Computed values

When In2AlAsSb2 [I-4m2] (+4.5% biaxial strain in the (001) plane, other dimensions held) is calculated with GGA-PBEsol, the strain-induced change in total energy is 38.13 meV per atom and the average in-plane stress (tensile positive) is 4.039 GPa. When lithium cadmium nitride (Li<sub>4</sub>CdN<sub>2</sub>) [R-3m] is calculated with HSE, the calculated lowest direct band-gap energy E<sub>dir</sub> is 2.431 eV. We ran optPBE-vdW on sodium lithium beryllium telluride (NaLi<sub>3</sub>Be<sub>2</sub>Te<sub>4</sub>) [Cm] and found that its m<sub>h</sub>* (harmonic average over directions) is 0.469 m₀. We ran MS-PBEl on ordered Zr<sub>1.5</sub>Hf<sub>0.5</sub>N [Amm2] (in the unit cell of Zr<sub>3</sub>TiN<sub>2</sub>) and found that its calculated E<sub>g</sub> is 0.00 eV. When ordered Sn<sub>0.1</sub>Ge<sub>0.3</sub>Si<sub>0.6</sub> [I-4m2] (uniaxially strained by -3% along [110]) is calculated with PET-MAD-S 1.6 (machine-learned potential), the lowest zone-center optical phonon frequency (negative if imaginary) is 67.26 cm^-1. We ran SCAN+rVV10 on CGa<sub>2</sub>Hf<sub>4</sub>N [P-3m1] (remark: doubtful: the average over energy may be far from the value at the Fermi level itself, and can even change the other way) and found that its DOS near E<sub>F</sub> (about ±0.2 eV) is 0.325 states/eV per atom. When half-Heusler GePdTi (ε<sub>biax</sub> = -0.75% in the (110) plane) is calculated with GGA-PBEsol (remark: without LO-TO splitting), the highest phonon wavenumber at q = 0 (without LO–TO splitting) is 257 cm^-1. When As<sub>2</sub>SSc<sub>3</sub> [Immm] (pressurized to 20 GPa) is calculated with DFT-LDA (remark: without LO-TO splitting), the highest phonon wavenumber at q = 0 (without LO–TO splitting) is 400 cm^-1. We ran HSE on yttrium gold copper silicide (YAuCuSi<sub>2</sub>) [I-4m2] and found that its C<sub>33</sub> is 228.9 GPa, its C<sub>44</sub> is 88.28 GPa, its Poisson's ratio from the Hill-averaged bulk and shear moduli is 0.255, its aggregate compressional wave velocity V<sub>P</sub> is 5.269 km s⁻¹, its polycrystalline shear wave velocity is 3.023 km s⁻¹ and its Debye temperature from elastic wave velocities is 388.8 K. We ran GGA-PBEsol on AlGeP [P3m1] and found that its bulk modulus B<sub>0</sub> is 80 GPa. We ran HSE12+SOC on NbMo<sub>3</sub>Al<sub>4</sub> intermetallic [Pm] and found that its DOS near E<sub>F</sub> (about ±0.2 eV) is 0.291 states/eV per atom. We ran GGA-PBEsol on Ga<sub>2</sub>GeMgN<sub>4</sub> [Pmm2] (remark: doubtful) and found that its one-third of the trace of the high-frequency dielectric tensor is 5.848, its κ<sub>l</sub>,avg (300 K) is 60.62 W m-1 K-1, its average lattice thermal conductivity of the isotopically pure crystal at 300 K is 65.17 W m-1 K-1 and its long-wavelength index of refraction (isotropic average) is 2.418. We ran r²SCAN on scandium yttrium gallium oxide (Sc<sub>6</sub>YGaO<sub>12</sub>) [R-3] and found that its calculated E<sub>g</sub> is 4.85 eV. We ran r²SCAN on magnesium cadmium zinc sulfide (MgCd<sub>2</sub>ZnS<sub>4</sub>) [P-42m] and found that its calculated E<sub>g</sub> is 2.28 eV. We ran HSE on Al<sub>3</sub>As<sub>4</sub>Ga<sub>3</sub>P<sub>2</sub> [P3m1] and found that its calculated lowest direct band-gap energy E<sub>dir</sub> is 1.801 eV and its m<sub>h</sub>* (harmonic average over directions) is 0.249 m₀. We ran MACE-MPA-0 (machine-learned potential) on LaCuZn2 [R3m] and found that its heat of formation is -0.26 eV/atom. When Ag<sub>2</sub>CdGeSe<sub>3</sub>Te [Cm] is calculated with MACE-MPA-0 (machine-learned potential), the Voigt–Reuss–Hill shear modulus is 11.67 GPa, the VRH-averaged elastic modulus E is 31.85 GPa, the maximum zone-centre phonon frequency ω<sub>max</sub> of the modelled cell is 219.8 cm^-1, the energy relative to the composition-weighted average of Ag<sub>2</sub>CdGeTe<sub>4</sub> and Ag<sub>2</sub>CdGeSe<sub>4</sub> in their I-42m forms is 2.570 meV per atom, the Poisson's ratio from the Hill-averaged bulk and shear moduli is 0.365 and the aggregate compressional wave velocity V<sub>P</sub> is 3.159 km s⁻¹. When ZnLa2N2 [I4/mmm] is calculated with PET-MAD-S 1.6 (machine-learned potential), the bulk modulus B<sub>0</sub> is 108 GPa. When sodium lithium bismuth bromide (NaLi<sub>2</sub>BiBr<sub>6</sub>) [R-3] (ε<sub>biax</sub> = +1.5% in the (0001) plane) is calculated with HISS+SOC, the calculated lowest direct band-gap energy E<sub>dir</sub> is 3.598 eV. When Cd<sub>4</sub>HgSTe<sub>4</sub> [R3m] is calculated with r²SCAN (remark: without LO-TO splitting), the highest phonon wavenumber at q = 0 (without LO–TO splitting) is 265 cm^-1. When magnesium cadmium zinc oxide (MgCd<sub>2</sub>ZnO<sub>4</sub>) [R3m] is calculated with r²SCAN (remark: without LO-TO splitting), the highest phonon wavenumber at q = 0 (without LO–TO splitting) is 612 cm^-1. We ran r²SCAN on Al<sub>4</sub>N<sub>3</sub>P [P-43m] and found that its maximum zone-centre phonon frequency ω<sub>max</sub> of the modelled cell is 584.2 cm^-1 and its energy relative to the composition-weighted average of AlP and AlN in their F-43m forms is 297.6 meV per atom. When Mg<sub>3</sub>Pt<sub>2</sub>Ag intermetallic [P4/mmm] is calculated with r²SCAN, the phonon contribution to the basal-plane electrical resistivity at 300 K is 4.861 μΩ cm, the phonon-limited resistivity along the c axis at 300 K is 3.990 μΩ cm, the electron-phonon interaction constant lambda is 0.182 and the conduction-electron mean free path at 300 K is 30.69 nm. We ran HSE on LaYNi<sub>4</sub>In<sub>2</sub> intermetallic [P-6m2] and found that its bulk modulus B<sub>0</sub> is 82 GPa.